| Formula | Space group | Case | Method | Remark | Result |
|---|---|---|---|---|---|
| Na₂ZnGeO₄ | Pc, no. 7 | - | DFT-HSE06 | - | calculated largest eigenvalue gap in the neighborhood of the Fermi level 4.534 eV; calculated HOMO-LUMO gap 4.534 eV |
| Sr2Mg5Si3 | Cmm2 | Y substituting for Sr (12-fold site), 1 in 6 | DFT-r2SCAN | - | unit-cell edge length a 6.303 Å; lattice parameter b 6.312 Å; lattice parameter c 11.84 Å; mean dopant-site bond length (CN = 12) 3.424 Å; volume change per atom -2.035 % |
| KFeO₃ | R-3m, no. 166 | - | PBEsol+DMFT | - | calculated E_gap 0.00 eV |
| LaZrPd6 | P4/mmm | neutral Pd vacancy (next to 4 La and 8 Pd), 32-atom cell | DFT-r2SCAN | - | average DOS within approximately ±0.4 eV of the Fermi level 0.186 states/eV per atom |
| Ca₅Ge₃ | I4/mcm, no. 140 | neutral V_Ca defect (5-fold site), in the germanium-rich limit, using a cell of 32 atoms | optB88-vdW | doubtful: it includes the strain energy of another functional's geometry | ΔEf 1.29 eV |
| Fe₃Co₇ | P-6m2, no. 187 | - | HSEsol | - | average DOS within approximately ±0.4 eV of the Fermi level 0.446 states/eV per atom; electron spin polarization in an energy window around EF -50.65 %; largest local magnetic moment (spin contribution) 3.171 Bohr magnetons |
| ZrTaSn2Se8 | P2/m | sheet, 1 layer | DFT-r2SCAN | doubtful | vacuum work function 5.53 eV |
| TiCoGe | Pnma, no. 62 | Si_Ge defect, 1-in-8 replacement | DFT-PBEsol | - | substitution energy E_sub -0.60 eV |